Calculated properties

β-Ga2O3 (space group C2/m) doped with 9.5×10²⁰ cm⁻³ Sn substituting for 2.5% of the Ga, periodic array of neutral dopants, site beside 6 O, at the undoped r2SCAN lattice, no spin-orbit coupling; LAK on r²SCAN geometries (remark: the same calculation in HSE06 missed its lab check); a-axis optical effective mass of the pure host with the Fermi level rigidly shifted to give the same electron density: 0.436 mₑ; rigid-band electron optical mass along [010] of the dopant-free host at the same carrier concentration: 0.425 mₑ; m_opt along c* of the pristine host under rigid-band electron doping to the same carrier concentration: 0.419 mₑ
monoclinic β-Ga2O3 (C2/m) with 4.17% of the Ga atoms replaced by Zr (1.6×10²¹ cm⁻³), periodic array of neutral dopants, site beside 6 O, at the undoped r2SCAN lattice, site symmetry m, no spin-orbit coupling; TASK on r²SCAN geometries (remark: the same calculation in HSE06 missed its lab check); a-axis optical effective mass of the pure host with the Fermi level rigidly shifted to give the same electron density: 0.517 mₑ; rigid-band electron optical mass along [010] of the dopant-free host at the same carrier concentration: 0.482 mₑ; m_opt along c* of the pristine host under rigid-band electron doping to the same carrier concentration: 0.480 mₑ
β-Ga2O3 (space group C2/m) doped with 9.5×10²⁰ cm⁻³ Ce substituting for 2.5% of the Ga, periodic array of neutral dopants, site beside 6 O, at the undoped r2SCAN lattice, no spin-orbit coupling; TASK on r²SCAN geometries (remark: the same calculation in HSE06 missed its lab check; dopant states pin the Fermi level, so the carrier count is an estimate); a-axis optical effective mass of the pure host with the Fermi level rigidly shifted to give the same electron density: 0.367 mₑ; rigid-band electron optical mass along [010] of the dopant-free host at the same carrier concentration: 0.356 mₑ; m_opt along c* of the pristine host under rigid-band electron doping to the same carrier concentration: 0.347 mₑ
β-Ga2O3 (space group C2/m) doped with 6.3×10²⁰ cm⁻³ Zr substituting for 1.67% of the Ga, periodic array of neutral dopants, site beside 6 O, at the undoped r2SCAN lattice, no spin-orbit coupling; LAK on r²SCAN geometries (remark: the same calculation in HSE06 missed its lab check); a-axis optical effective mass of the pure host with the Fermi level rigidly shifted to give the same electron density: 0.400 mₑ; rigid-band electron optical mass along [010] of the dopant-free host at the same carrier concentration: 0.393 mₑ; m_opt along c* of the pristine host under rigid-band electron doping to the same carrier concentration: 0.386 mₑ
monoclinic β-Ga2O3 (C2/m) with 4.17% of the Ga atoms replaced by Ge (1.6×10²¹ cm⁻³), periodic array of neutral dopants, site beside 4 O, at the undoped r2SCAN lattice, site symmetry m, no spin-orbit coupling; LAK on r²SCAN geometries (remark: the same calculation in HSE06 missed its lab check; another form is close in energy, and other methods may prefer it); a-axis optical effective mass of the pure host with the Fermi level rigidly shifted to give the same electron density: 0.498 mₑ; rigid-band electron optical mass along [010] of the dopant-free host at the same carrier concentration: 0.478 mₑ; m_opt along c* of the pristine host under rigid-band electron doping to the same carrier concentration: 0.475 mₑ
β-Ga2O3 (C2/m) with Ta on 8.33% of the Ga sites (3.2×10²¹ cm⁻³), periodic array of neutral dopants, site beside 6 O, at the undoped r2SCAN lattice, no spin-orbit coupling; HSE06 on r²SCAN geometries (remark: this method missed its lab check; dopant states pin the Fermi level, so the carrier count is an estimate); a-axis optical effective mass of the pure host with the Fermi level rigidly shifted to give the same electron density: 0.517 mₑ; rigid-band electron optical mass along [010] of the dopant-free host at the same carrier concentration: 0.490 mₑ; m_opt along c* of the pristine host under rigid-band electron doping to the same carrier concentration: 0.490 mₑ
β-Ga2O3 (space group C2/m) doped with 9.5×10²⁰ cm⁻³ Ge substituting for 2.5% of the Ga, periodic array of neutral dopants, site beside 4 O, at the undoped r2SCAN lattice, site symmetry m, no spin-orbit coupling; LAK on r²SCAN geometries (remark: the same calculation in HSE06 missed its lab check; another form is close in energy, and other methods may prefer it); a-axis optical effective mass of the pure host with the Fermi level rigidly shifted to give the same electron density: 0.436 mₑ; rigid-band electron optical mass along [010] of the dopant-free host at the same carrier concentration: 0.425 mₑ; m_opt along c* of the pristine host under rigid-band electron doping to the same carrier concentration: 0.419 mₑ
β-Ga2O3 (space group C2/m) doped with 9.5×10²⁰ cm⁻³ Zr substituting for 2.5% of the Ga, periodic array of neutral dopants, site beside 6 O, at the undoped r2SCAN lattice, no spin-orbit coupling; LAK on r²SCAN geometries (remark: the same calculation in HSE06 missed its lab check); a-axis optical effective mass of the pure host with the Fermi level rigidly shifted to give the same electron density: 0.436 mₑ; rigid-band electron optical mass along [010] of the dopant-free host at the same carrier concentration: 0.425 mₑ; m_opt along c* of the pristine host under rigid-band electron doping to the same carrier concentration: 0.419 mₑ
β-Ga2O3 (C2/m) with F on 5.56% of the O sites (3.2×10²¹ cm⁻³), periodic array of neutral dopants, site beside 3 Ga (1 of them tetrahedral), at the undoped r2SCAN lattice, site symmetry m, no spin-orbit coupling; LAK on r²SCAN geometries (remark: the same calculation in HSE06 missed its lab check; another form is close in energy, and other methods may prefer it); a-axis optical effective mass of the pure host with the Fermi level rigidly shifted to give the same electron density: 0.614 mₑ; rigid-band electron optical mass along [010] of the dopant-free host at the same carrier concentration: 0.578 mₑ; m_opt along c* of the pristine host under rigid-band electron doping to the same carrier concentration: 0.570 mₑ
monoclinic β-Ga2O3 (C2/m) with 2.78% of the O atoms replaced by Br (1.6×10²¹ cm⁻³), periodic array of neutral dopants, site beside 3 Ga (1 of them tetrahedral), at the undoped r2SCAN lattice, no spin-orbit coupling; HSE06 on r²SCAN geometries (remark: this method missed its lab check; forms that distort the whole host were lower); a-axis optical effective mass of the pure host with the Fermi level rigidly shifted to give the same electron density: 0.482 mₑ; rigid-band electron optical mass along [010] of the dopant-free host at the same carrier concentration: 0.460 mₑ; m_opt along c* of the pristine host under rigid-band electron doping to the same carrier concentration: 0.457 mₑ
β-Ga2O3 (C2/m) with Sn on 8.33% of the Ga sites (3.2×10²¹ cm⁻³), periodic array of neutral dopants, site beside 6 O, at the undoped r2SCAN lattice, site symmetry m, no spin-orbit coupling; LAK on r²SCAN geometries (remark: the same calculation in HSE06 missed its lab check); a-axis optical effective mass of the pure host with the Fermi level rigidly shifted to give the same electron density: 0.614 mₑ; rigid-band electron optical mass along [010] of the dopant-free host at the same carrier concentration: 0.578 mₑ; m_opt along c* of the pristine host under rigid-band electron doping to the same carrier concentration: 0.570 mₑ
monoclinic β-Ga2O3 (C2/m) with 2.78% of the O atoms replaced by Cl (1.6×10²¹ cm⁻³), periodic array of neutral dopants, site beside 3 Ga (1 of them tetrahedral), at the undoped r2SCAN lattice, site symmetry m, no spin-orbit coupling; DFT-r2SCAN (remark: the same calculation in HSE06 missed its lab check); a-axis optical effective mass of the pure host with the Fermi level rigidly shifted to give the same electron density: 0.501 mₑ; rigid-band electron optical mass along [010] of the dopant-free host at the same carrier concentration: 0.479 mₑ; m_opt along c* of the pristine host under rigid-band electron doping to the same carrier concentration: 0.475 mₑ